DFT results

## amorphous phase of InGaZnO4 (3 K/ps quench), In atom (bonded to 5 O; 3.80 Å from the defect) at an O vacancy holding one H (charge -1; as H on metal; the missing O was bonded to 1 In, 1 Ga and 2 Zn; nearest metals Ga at 1.7 Å, Zn at 1.9 Å, In at 2.4 Å, Zn at 2.5 Å and Ga at 3.5 Å)
HSE06 on r2SCAN geometries results
remark: such values missed their lab check, which had only other elements; a learned potential made the glass; it may ionize in a larger cell; metals trap two of the electrons, and in HSE06 such forms are almost never as stable as charge +1
quadrupole coupling C_Q of ¹¹⁵In: -243 MHz